When a sheet of stibnite Sb2S3 [Pnma] (2 layers) is calculated with r²SCAN+D3(BJ), the calculated electronic band gap is 1.55 eV. In experiments on bulk Sb2S3 (orthorhombic, Pnma), the band gap is 1.72 eV (298 K, direct).
When PtPdSi [Pm, no. 6] is calculated with PBEsol, the mean density of states in a window of roughly ±0.4 eV centred on E_F is 0.217 states/eV per atom.
We ran vdW-DF-cx on the point defect As_N (site 4 of 6) in NbW6CN6 [P3m1, no. 156] (16.7% As) and found that its mean density of states in a window of roughly ±0.4 eV centred on E_F is 0.412 states/eV per atom.
We ran r²SCAN+D3(BJ)-ATM on the point defect Pt_Sc in wolframite-type scandium tantalate (12.5% Pt) and found that its total magnetic moment per cell is 1 μ_B and its largest atomic spin magnetic moment is 0.564 μ_B.
When CrCo2Ge [Cmmm, no. 65] is calculated with PBEsol+DMFT, the maximum PM-phase persistent d-shell moment is 2.941 μ_B and the maximum instantaneous local moment of a d shell is 3.315 μ_B.
When the point defect Nb_Ta in a sheet of Hf2TaSSe5 (1 in 5) is calculated with HSE06 (remark: doubtful: the cells may differ in a second way, such as a distortion that only some of them made, so their differences needn't come from the stated change), the substitution energy is -0.30 eV.
We ran r²SCAN on the point defect Pt_Pd (next to 10 Pd and 2 V) in VPd8 [I4/mmm, no. 139] (1 in 24) and found that its a-axis lattice constant is 8.253 Å, its unit cell dimension c is 3.863 Å, its ⟨d⟩ from the doped site to its 12 NNs is 2.736 Å and its volume change per atom is 0.130 %.
When Hf2Rh2In [P4/mbm, no. 127] is calculated with r²SCAN (remark: doubtful), the mean density of states in a window of roughly ±0.2 eV centred on E_F is 0.576 states/eV per atom.